Simulation summary

PBEsol predicts that S substituting for Al at the Σ3 (112)[1-10] symmetric tilt grain boundary in L12 Al3Sc (one solute atom per 1.64 nm²) (remark: not checked against measurements) has a min E_seg vs. substitutional solute in bulk Al3Sc (E_seg < 0: segregation favored) of -1.39 eV.
r²SCAN+rVV10 predicts that a rutile TiO2/HfO2 (001) superlattice (2 and 2 cation planes in turn, stress-free, space group I-4, the ideal rutile cell's axes a ≤ b) (remark: not checked against measurements; functionals give different space groups) has a lattice parameter a of 4.705 Å, a lattice parameter b of 4.705 Å, a unit cell parameter c of 3.088 Å and a cell volume per formula unit of 34.18 Å^3.
HISS gives the Pt interstitial (Pt_i) in α-quartz silica (net spin 1 μB at charge -1 and 0 μB at charge -2, in a metastable form at charge -2) (remark: one charge is never the lowest (negative U); such barriers missed their lab check, and real ones can be far lower) a classical activation energy for electron capture at charge -1, from the CC diagram of 0.00 eV and a Marcus-theory energy barrier to electron capture, initial charge -1 of 0.00 eV.
RPBE//r²SCAN+rVV10 predicts that the removal of one surface atom as H2O(g) on pristine rutile SnO2(110) after adsorption of 2.3 HCl/nm² (1.29 nm² cell) (remark: not checked against measurements; an upper bound; sensitive to the slab's thickness) has a ΔE_removal at the most favorable site found, with any ligands drawn from the surface of 2.71 eV.
B2GP-PLYP-D3(BJ)//ωB97X-D3(BJ) gives the gas-phase dissociative ionization e⁻ + InF3(CO) → InF3⁺ + CO + 2 e⁻ (remark: not checked against measurements) an Eth (thermochemical, 0 K) of 13.67 eV.
r2SCAN predicts that substitutional Pt on the Si site (PtSi) in beta-silicon nitride [P6_3/m, No. 176] (net spin 1 μB at charge -1 and 0 μB at charge -2) (remark: the spin is unsure; such barriers missed their lab check, and real ones can be far lower) has a classical activation energy for electron capture at charge -1, from the CC diagram of 1.32 eV, a Marcus-theory energy barrier to electron capture, initial charge -1 of 0.57 eV and an Eb (Marcus), hole capture, q = -2 of 0.91 eV.
PBEsol ΔSCF on r²SCAN geometries gives the vacancy-B pair (VO–BSi) in sinoite (disilicon dinitride oxide) (charge +1, atom: N with 1 B at 1.47 Å and 2 Si at 1.74 to 1.75 Å, 1.5 Å from the defect) (remark: such values missed their lab check) a ΔEB(N 1s) relative to the perfect crystal of 0.67 eV.
ωB97X-D3(BJ) predicts that the product complex for the gas-phase protonolysis reaction RhCl3 + HI → RhCl2I + HCl (singlet) has a d(H–Cl) for the bond formed by the reaction of 1.30 Å and a H–Cl Mayer BO (bond made in the reaction) of 0.91.
B3LYP-D4/C-PCM predicts that the second intermediate in the aqueous cleavage of the Si-F bond of Si(OSiH3)3-F (a cluster model of fluorinated SiO2) by water (helped by NH3) (3 further explicit waters, etchant at 1 mol/L, associative path; at this point: adduct) has a Si–F(leaving group) distance of 1.792 Å.
PBE0-D3(BJ)//ωB97X-D3(BJ) gives the gas-phase dissociative ionization e⁻ + CoMe2 → CoMe⁺ + CH3 + 2 e⁻ (remark: not checked against measurements) an Eth (thermochemical, 0 K) of 9.58 eV.
r²SCAN + one-dimensional multiphonon theory with HSE06 coupling gives substitutional Ir on the Si site (IrSi) in 4H-silicon carbide (on the hexagonal site of Si, net spin 2 μB at charge -1 and 3 μB at charge -2) (remark: such values missed their lab check badly, and real capture can be far faster) a direct non-radiative multiphonon capture cross-section for electrons at 300 K, defect initially in charge state -1 of 2.8e-17 cm².
r²SCAN+rVV10 predicts that a free-standing (100) film of 8 cation layers cut from tetragonal (P42/nmc) HfO2 (indexed on a 3.6 × 3.6 × 5.2 Å cell, with 1 H2O taken up on each face per 37 Å² cell) (remark: not checked against measurements; it may have no barrier to the lower form; sensitive to the arrangement of H; only metastable) has an average bond length in cation layer 1 from the surface with the higher vacuum level of 2.075 Å, an average bond length in cation layer 2 from the surface with the higher vacuum level of 2.114 Å, an average bond length in cation layer 3 from the surface with the higher vacuum level of 2.168 Å, an average bond length in cation layer 4 from the surface with the higher vacuum level of 2.145 Å, an average bond length in cation layer 5 from the surface with the higher vacuum level of 2.147 Å and an average bond length in cation layer 6 from the surface with the higher vacuum level of 2.129 Å.
ωB97M-V//ωB97X-D3(BJ) gives the gas-phase dissociative ionization e⁻ + TaO2I → TaO2 + I⁺ + 2 e⁻ (remark: not checked against measurements; includes a large, rough spin-orbit shift) an Eth (thermochemical, 0 K) of 13.50 eV.
r²SCAN ΔSCF predicts that an In atom (with a share of the trapped electrons; neighbours O at 2.11, 2.15 and 2.17 Å; nearest metal In at 2.71 Å; 2.01 Å from the defect) at an O vacancy holding one H (charge -1; as H on metal; the missing O was bonded to 2 In and 1 Ga; nearest metals In at 2.0 Å, In at 2.0 Å, In at 3.4 Å, In at 3.4 Å and In at 3.5 Å) in non-crystalline In-Ga oxide of metal composition In:Ga = 3:1 (remark: not checked against measurements; a learned potential made the glass; metals trap two of the electrons, and in HSE06 such forms are almost never as stable as charge +1; without the cell's charged background, about 0.2 eV higher per unit of positive charge) has an In 3d XPS binding energy shift vs. the mean over In atoms in the defect-free film of -0.13 eV.
PBEsol ΔSCF on r²SCAN+rVV10 geometries predicts that a Hf atom (in C6H18HfN3; bonded to 3 N, and to 2 O of the surface) of the adsorbed product of the step Hf(NMe2)4 → Hf(NMe2)3* + NMe2* on clean (10-10) surface of wurtzite ZnO (coverage 0.75 per nm²) (remark: not checked against measurements; the product may have lower forms; less sure for a transition metal in a compound) has a Hf 4f7/2 core-level shift referenced to Hf bound to 4 N in gaseous TDMAH of 1.00 eV.
ωB97M-V//ωB97X-D3(BJ) predicts that the NH3⁺ + HfF2 + 2e⁻ fragmentation channel of gas-phase HfF2(NH3) under electron impact (remark: not checked against measurements; the spin-orbit correction may lower a closed shell slightly too much) has an Eth (thermochemical, 0 K) of 10.97 eV.
ωB97M-V//ωB97X-D3(BJ) gives the gas-phase dissociative electron attachment e⁻ + Ge(SiMe3)Cl3 → Ge(SiMe3)Cl2 + Cl⁻ (remark: not checked against measurements) an Eth (thermochemical, 0 K) of 0.32 eV.
harmonic transition-state theory on rev-vdW-DF2 gives TaHCl4(a) + H(a) → TaCl4(a) + H2(a) on Al3Ta(110) (Al-terminated) (remark: this method missed its lab check on barriers; a lower minimum lies just before the saddle) a log10 of the forward rate coefficient in s⁻¹ per surface site at 200 °C, for unit coverages of the reactants of 3.0, a log10 of the forward rate coefficient in s⁻¹ per surface site at 300 °C, for unit coverages of the reactants of 4.9 and a log10 of the forward rate coefficient in s⁻¹ per surface site at 400 °C, for unit coverages of the reactants of 6.3.
r²SCAN+rVV10 in VASP predicts that adsorbed H2O2 on the distorted bare c-TaN(100) surface (coverage 0.65 per nm², intact) (remark: this method missed its lab check; the thin slab distorts; the surface is metastable, as it has a lower form; at best metastable, as a reacted form is lower in r2SCAN+rVV10) has a ΔE_ads (negative means binding) of -1.23 eV.
binary-encounter-Bethe (BEB) theory on Hartree-Fock orbitals with an ωB97M-V threshold predicts that gaseous AsOCl2 (name: dichlorooxoarsenic) (remark: not checked against measurements; its ionization threshold is unsure) has a 12 eV total electron ionisation (EI) cross-section of 0.118 Å², a 15 eV total electron ionisation (EI) cross-section of 0.901 Å², a 20 eV total electron ionisation (EI) cross-section of 3.17 Å², a 30 eV total electron ionisation (EI) cross-section of 6.47 Å², a 50 eV total electron ionisation (EI) cross-section of 9.29 Å² and a 70 eV total electron ionisation (EI) cross-section of 9.94 Å².
r²SCAN+rVV10 + transition-state theory with a kT/h prefactor gives a threefold-coordinated Si atom bonded to two Ge and one Si close to the interface between a HfO2/SiO2 bilayer and Si0.75Ge0.25(001) epitaxially strained to Si (0.6 Å into the Si0.75Ge0.25 from interface 4, the lower (001) face of Si0.75Ge0.25 against SiO2, total charge 0, reaction: Si• + H2O → Si-OH + H) (remark: one path at one site in one model; the released atom ends up bonded, not free; may include a change elsewhere in the stack; not checked against measurements) a log₁₀ of the forward reaction rate (s⁻¹) including zero-point energy at 125 °C of 1.6, a log₁₀ of the forward reaction rate (s⁻¹) including zero-point energy at 400 °C of 6.5, a log10 k_−1 (k_−1 in s⁻¹, reverse step, ZPE-corrected) at 125 °C of -0.8 and a log10 k_−1 (k_−1 in s⁻¹, reverse step, ZPE-corrected) at 400 °C of 5.0.
ωB97X-D3(BJ) predicts that gaseous InCl(NMe2)2⁺ (doublet, cation of: chlorobis(dimethylamido)indium) has a zero-point vibrational energy (ZPVE) of 4.466 eV.
r2SCAN predicts that diffusion of the Co self-interstitial along the coincidence interface of Si-terminated CoSi2(111) with Ta-terminated WC-type TaN(0001) (matched at 7:12 surface cells, rotated by 10.9°, TaN strained by -2.2% and -2.2%) (remark: this method missed its lab check; an idealized interface; may depend on the cell's width) has a [-101] migration barrier of 2.29 eV, a [1-21] migration barrier of 2.29 eV, a lowest activation energy for migration along the boundary minus that in the bulk of -0.41 eV and a migration barrier in the easiest direction minus the bulk's, plus the segregation energy of -0.36 eV.
r2SCAN predicts that V_O–H complex near the a-Al2O3/a-InGa3Zn2O8 interface (0.4 Å into the amorphous Al2O3 from interface 2) (remark: one site in one model; the passivant doesn't stay bonded at the defect; this method missed its lab check) has a d(O-H), q = +3 of 0.981 Å, a harmonic O-H stretch wavenumber, charge state +3 of 3445 cm^-1, an anharmonic ν(O-H), q = +3 of 3191 cm^-1, a harmonic vibrational frequency of the O-D stretch, charge +3 of 2508 cm^-1 and an anharmonic O-D stretch wavenumber at charge state +3 of 2374 cm^-1.